{"compound": "BiAs2S4", "space_group": "P1", "method": "r2SCAN+rVV10", "formation energy from the elements [eV per atom]": -0.2}
{"compound": "Sc5Mo2", "space_group": "I4/mmm", "method": "DFT-r2SCAN", "formation energy from the elements [eV per atom]": 0.1}
{"compound": "SrLaInO4", "space_group": "Pca21, #29", "method": "DFT-HSE06", "formation energy from the elements [eV per atom]": -2.6}
{"compound": "Ta2GeC", "space_group": "P63/mmc, #194", "method": "DFT-r2SCAN", "formation energy from the elements [eV per atom]": -0.5}
{"compound": "BaCaPb", "space_group": "Pnma, #62", "method": "DFT-r2SCAN", "formation energy from the elements [eV per atom]": -0.8}
{"compound": "LaPdSn", "space_group": "P-62m, #189", "method": "r2SCAN+rVV10", "formation energy from the elements [eV per atom]": -1.0}
{"compound": "Sc2GeAs", "space_group": "Cmcm", "method": "DFT-r2SCAN", "formation energy from the elements [eV per atom]": -1.2}
{"compound": "Y2SCl2", "space_group": "R-3m, #166", "method": "r2SCAN+D4", "formation energy from the elements [eV per atom]": -2.4}
{"compound": "CuCdAlTe3", "space_group": "C2221", "method": "HSEsol", "formation energy from the elements [eV per atom]": -0.5}
{"compound": "NaBa3Ti5Ta3O21", "space_group": "Cmc21, #36", "method": "DFT (LDA)", "formation energy from the elements [eV per atom]": -3.3}
{"compound": "Rh2Si", "space_group": "Pnma", "method": "DFT-r2SCAN", "formation energy from the elements [eV per atom]": -0.7}
{"compound": "Zn3SbBr3", "space_group": "Pm, #6", "method": "rev-vdW-DF2", "formation energy from the elements [eV per atom]": -0.5}
{"compound": "ordered BeTe0.75Se0.25", "space_group": "I-42m, #121", "method": "DFT-HSE06", "formation energy from the elements [eV per atom]": -0.6}
{"compound": "CaCu10Zn2", "space_group": "Fmmm, #69", "method": "DFT-r2SCAN", "formation energy from the elements [eV per atom]": -0.1}
{"compound": "NaSrTa2O6F", "space_group": "Imma, #74", "method": "DFT-r2SCAN", "formation energy from the elements [eV per atom]": -3.3}
{"compound": "BaAu3Ga4", "space_group": "P4/mmm", "method": "DFT-r2SCAN", "formation energy from the elements [eV per atom]": -0.5}
{"compound": "In3CrF6", "space_group": "R-3, #148", "method": "DFT-r2SCAN", "formation energy from the elements [eV per atom]": -2.3}
{"compound": "PdBr", "space_group": "R-3m, #166", "method": "optB86b-vdW", "formation energy from the elements [eV per atom]": -0.2}
{"compound": "Sr2La2O5", "space_group": "Cmce", "method": "DFT-HSE06", "formation energy from the elements [eV per atom]": -3.1}
{"compound": "Li4Ni3Ti5O16", "space_group": "P21", "method": "r2SCAN+U", "formation energy from the elements [eV per atom]": -2.5}
{"compound": "TiNb3C4", "space_group": "Cmmm, #65", "method": "DFT-r2SCAN", "formation energy from the elements [eV per atom]": -0.7}
{"compound": "Mo11Cr5", "space_group": "Pm, #6", "method": "DFT-r2SCAN", "formation energy from the elements [eV per atom]": 0.1}
{"compound": "Ga2SiTe", "space_group": "I-42d", "method": "DFT-r2SCAN", "formation energy from the elements [eV per atom]": -0.2}
{"compound": "Mg2Au6Ga", "space_group": "P42/mnm, #136", "method": "DFT-r2SCAN", "formation energy from the elements [eV per atom]": -0.4}
{"compound": "LiCrSi2O6", "space_group": "C2/c", "method": "r2SCAN+U", "formation energy from the elements [eV per atom]": -2.9}
{"compound": "ZrNbRh6", "space_group": "Fm-3m, #225", "method": "DFT-r2SCAN", "formation energy from the elements [eV per atom]": -0.7}
{"compound": "AgBiO2", "space_group": "P21/m, #11", "method": "vdW-DF3-opt2", "formation energy from the elements [eV per atom]": -0.9}
{"compound": "NbTe3", "space_group": "P21/m, #11", "method": "optB86b-vdW", "formation energy from the elements [eV per atom]": -0.3}
{"compound": "Mg2GaPN4", "space_group": "Pmn21", "method": "r2SCAN+rVV10", "formation energy from the elements [eV per atom]": -1.0}
{"compound": "HgAs2O6", "space_group": "P-31m, #162", "method": "DFT-r2SCAN", "formation energy from the elements [eV per atom]": -1.1}
{"compound": "Ba2Sn3O8", "space_group": "P63mc, #186", "method": "DFT-r2SCAN", "formation energy from the elements [eV per atom]": -2.2}
{"compound": "Zr3Ga5", "space_group": "Cmcm, #63", "method": "revTPSS", "formation energy from the elements [eV per atom]": -0.7}